Ag2Al2TeS3 (space group No. 5), F-on-Te substitution (F(Te)) | r2SCAN with HSE06 band edges | charge-state transition level (+1/−1) referenced to the VBM: 1.90 eV | charge-state transition level (+1/−1) under the CBM: 0.70 eV
SrLaGaO4 (space group I4mm), Sr vacancy | HSE06 (remark: further charges may be stable) | charge-state transition level (+1/0) referenced to the VBM: 1.13 eV | charge-state transition level (+1/0) under the CBM: 3.65 eV | charge-state transition level (0/−2) referenced to the VBM: 1.34 eV | charge-state transition level (0/−2) under the CBM: 3.44 eV